First-principles data

ordered Ga0.5Al0.5N [Pmc2_1], carriers: holes / PBEsol, with HSE06's band energies / mobility of holes along the most favourable axis, computed using full matrix elements: 51 cm²/(V s) / hole mobility weighted by the density-of-states effective mass to the power 3/2: 150 cm²/(V s) / hole transport relaxation time τh: 40 fs / magnitude of the thermoelectric power α for hole doping of 10¹⁸ cm⁻³ within that model: 590 μV K⁻¹ / ρ_acoustic/ρ_total for holes, to the nearest 5%: 40 % / HSE06 valence-band density-of-states mass: 2.42 m0